Computed values

We ran DFT-PBEsol on sinoite (disilicon dinitride oxide) (biaxial ε_∥ = -1.5%, (001) plane) and found that its lowest ω_opt(Γ) (< 0 if imaginary) is 188.5 cm-1, its ⟨ε_∞⟩ is 3.415 and its directionally averaged long-wavelength refractive index is 1.848. As measured, unstrained Si2N2O (sinoite, Cmc21) has a refractive index of 1.855 (at 589 nm, middle principal value).

We ran DFT-r2SCAN on orthorhombic NaLaZr2O6 [Imm2] (biaxial ε_∥ = +3.6%, (001) plane) and found that its lowest ω_opt(Γ) (< 0 if imaginary) is -36.55 cm-1.

When tetragonal NaGa2 [I4/mmm] is calculated with DFT-PBEsol, the lowest ω_opt(Γ) (< 0 if imaginary) is 80.03 cm-1.

We ran PET-OMAD-S (machine-learned potential) on cubic Na3BiSe4 [I-43m] and found that its lowest ω_opt(Γ) (< 0 if imaginary) is 50.48 cm-1.

We ran PET-MAD-S 1.6 (machine-learned potential) on rhombohedral ordered Ga0.5Al0.5Sb0.25As0.75 [R3m] and found that its lowest ω_opt(Γ) (< 0 if imaginary) is 48.60 cm-1.

When rhombohedral Li2SbNbO6 [R-3] is calculated with DFT-PBE, the lowest ω_opt(Γ) (< 0 if imaginary) is 105.3 cm-1.

When rhombohedral ZrSi2N4 [R3m] (with the lattice vectors of GeSi2N4) is calculated with DFT-PBEsol, the lowest ω_opt(Γ) (< 0 if imaginary) is 121.7 cm-1 and the ⟨ε_∞⟩ is 7.472.

We ran DFT-PBE on cubic MgLi2Sn [Fm-3m] and found that its lowest ω_opt(Γ) (< 0 if imaginary) is 136.1 cm-1.